Fe5Co3 (space group I4/mmm) by DFT-r2SCAN => volume-normalized absorption cross section of a small nanosphere in water (400–700 nm) 14 μm²/μm³, volume-normalized absorption cross section of a small nanosphere in water (700–1350 nm) 5.4 μm²/μm³